Simulation summary

the RPA on formation and cohesion (on r2SCAN's orbitals) predicts that orthorhombic ScIrH3 in Cmcm has a formation energy from exact exchange plus RPA correlation (EXX+RPA) of -0.54 eV per atom and a RPA cohesive energy of 4.17 eV per atom.